| compound | case | theory | remark | molecular adsorption energy, E(surface + molecule) − E(surface) − E(molecule) [eV] |
|---|---|---|---|---|
| a-SiO2 (4.1 OH/nm²) | tricarbonyl(trimethylenemethane)ruthenium adsorbed on a full inhibitor layer of 2,2,6,6-tetramethyl-3,5-heptanedione (enol) (bound by Hthd + OH* → C11H19O2* + H2O; 1.4 per nm²), supercell area of 1.45 nm² | HSE06-D3(BJ)//r2SCAN+rVV10 | not checked against measurements; one patch of a glass that a learned potential made; the reference layer relaxed to a lower form; the slab has a lower form | -0.56 |